Crystal	Space group	Case	Theory	Remark	Result
CSi	P6₃mc	As substituting for Si at the C-core vacancy-type Frank partial dislocation, 4H polytype, Burgers vector 1/4[0001], line along ⟨11-20⟩, fault plane (0001), lowest core structure found, one defect per 12.3 Å of line	HSE06 on r2SCAN geometries	the same calculation in r2SCAN missed its lab check in Si	E_b to the dislocation (E_b > 0 attractive), E_F − E_VBM = 0.74 eV 0.27 eV; E_b to the dislocation (E_b > 0 attractive), E_F − E_VBM = 2.27 eV 0.70 eV
Si	Fd3̄m	Si-site Al at a perfect (undissociated) screw dislocation, Burgers vector 1/2⟨110⟩, line along ⟨110⟩, core structure: glide set, reconstructed with a double period, one defect per 15.4 Å of line	dielectric-dependent r2SCAN hybrid on r2SCAN geometries	the same calculation in r2SCAN missed its lab check	defect–dislocation interaction energy at defect charge q = -1, with attraction counted as positive 0.36 eV
Ta	Im-3m	Rh on Ta's site at the ⟨100⟩ edge dislocation, Burgers vector ⟨100⟩, line along ⟨011⟩, glide plane (011), one defect per 9.3 Å of line	PBEsol	the same calculation in r2SCAN missed its lab check	dislocation binding energy E_b (E_b > 0 means attraction) 0.83 eV
BAs	F-43m	Au on B's site at the As core of the 30° Shockley partial, Burgers vector 1/6⟨112⟩, line along ⟨110⟩, glide plane (111), core structure: glide set, with its core atoms paired along the line, one defect per 13.5 Å of line	r2SCAN	this method missed its lab check in Si	defect–dislocation interaction energy at defect charge q = 0, with attraction counted as positive 2.14 eV; defect–dislocation interaction energy at defect charge q = -1, with attraction counted as positive 2.00 eV; defect–dislocation interaction energy at defect charge q = -2, with attraction counted as positive 2.46 eV
Ge	Fd3̄m	Ge-site Te at a perfect (undissociated) screw dislocation, Burgers vector 1/2⟨110⟩, line along ⟨110⟩, core structure: glide set, reconstructed with a double period, one defect per 16.1 Å of line	r2SCAN	this method missed its lab check in Si; the clean core has a lower form, which was corrected for	E_b to the dislocation (E_b > 0 attractive), E_F − E_VBM = 0.05 eV 0.86 eV; E_b to the dislocation (E_b > 0 attractive), E_F − E_VBM = 0.15 eV 1.06 eV
AsGa	F4̄3m	substitutional Sb on the As site at the Ga-core 90° Shockley partial, Burgers vector 1/6⟨112⟩, line along ⟨110⟩, glide plane (111), core structure: glide set, with the double-period reconstruction, one defect per 16.0 Å of line	HSE06 on r2SCAN geometries	the same calculation in r2SCAN missed its lab check in Si	E_b to the dislocation (E_b > 0 attractive), E_F − E_VBM = 0.45 eV 0.52 eV; E_b to the dislocation (E_b > 0 attractive), E_F − E_VBM = 1.19 eV 0.41 eV
Al	Fm-3m	Zr on Al's site at the 1/2⟨110⟩ 60° dislocation, Burgers vector 1/2⟨110⟩, line along ⟨110⟩, glide plane (111), one defect per 8.5 Å of line	r2SCAN on PBEsol geometries	this method missed its lab check	dislocation binding energy E_b (E_b > 0 means attraction) 0.37 eV
AlAs	F4̄3m	Al-site Si in the core of the 90° Al-core Shockley partial, Burgers vector 1/6⟨112⟩, line along ⟨110⟩, glide plane (111), core structure: glide set, with the double-period reconstruction, one defect per 16.1 Å of line	r2SCAN	this method missed its lab check in Si; includes the potential of a charged line, which depends on the cell	defect–dislocation interaction energy at defect charge q = +1, with attraction counted as positive 1.20 eV
GaN	P6₃mc	Y_Ga at the perfect basal screw dislocation, Burgers vector 1/3⟨11-20⟩, line along ⟨11-20⟩, core structure: shuffle set, in the middle of a six-membered ring, one defect per 12.7 Å of line	HSE06 on r2SCAN geometries	the same calculation in r2SCAN missed its lab check in Si	defect–dislocation interaction energy at defect charge q = 0, with attraction counted as positive 1.72 eV
Au	Fm3̄m	substitutional Sc on the Au site at the 1/2⟨110⟩ 60° dislocation, Burgers vector 1/2⟨110⟩, line along ⟨110⟩, glide plane (111), one defect per 8.7 Å of line	r2SCAN on PBEsol geometries	this method missed its lab check in other metals	dislocation binding energy E_b (E_b > 0 means attraction) 0.01 eV
CdTe	F4̄3m	Cd-site Al at a perfect (undissociated) screw dislocation, Burgers vector 1/2⟨110⟩, line along ⟨110⟩, core structure: shuffle set, in the middle of a six-membered ring, one defect per 18.5 Å of line	HSE06 on r2SCAN geometries	the same calculation in r2SCAN missed its lab check in Si	defect–dislocation interaction energy at defect charge q = +1, with attraction counted as positive 0.09 eV
C	Fd3̄m	interstitial oxygen atom at a 30° Shockley partial dislocation, Burgers vector 1/6⟨112⟩, line along ⟨110⟩, glide plane (111), core structure: glide set, with its core atoms paired along the line, one defect per 10.1 Å of line	HSE06 on r2SCAN geometries	the same calculation in r2SCAN missed its lab check in Si	defect–dislocation interaction energy at defect charge q = 0, with attraction counted as positive 4.98 eV
InP	F4̄3m	In-site Cd in the core of the 90° In-core Shockley partial, Burgers vector 1/6⟨112⟩, line along ⟨110⟩, glide plane (111), core structure: glide set, with the double-period reconstruction, one defect per 16.7 Å of line	r2SCAN	this method missed its lab check in Si; includes the potential of a charged line, which depends on the cell	binding energy to the dislocation, positive if they attract, Fermi level 64% of the way up the gap, charge +1 at the core and -1 in the bulk 0.52 eV; defect–dislocation interaction energy at defect charge q = -1, with attraction counted as positive 0.00 eV
ZnO	P63mc	Hg on Zn's site at the threading screw (c-type) dislocation, Burgers vector [0001], line along [0001], lowest core structure found, one defect per 10.4 Å of line	r2SCAN	this method missed its lab check in Si	defect–dislocation interaction energy at defect charge q = 0, with attraction counted as positive 1.27 eV
GaP	F4̄3m	Ga-site Si in the core of the 30° Ga-core Shockley partial, Burgers vector 1/6⟨112⟩, line along ⟨110⟩, glide plane (111), core structure: glide set, with its core atoms paired along the line, one defect per 15.4 Å of line	HSE06 on r2SCAN geometries	the same calculation in r2SCAN missed its lab check in Si; includes the potential of a charged line, which depends on the cell	defect–dislocation interaction energy at defect charge q = +1, with attraction counted as positive 0.71 eV
Ag	Fm-3m	Fe on Ag's site at the 1/2⟨110⟩ edge dislocation, Burgers vector 1/2⟨110⟩, line along ⟨112⟩, glide plane (111), one defect per 9.9 Å of line	RPBE on PBEsol geometries	the same calculation in r2SCAN missed its lab check	dislocation binding energy E_b (E_b > 0 means attraction) 0.05 eV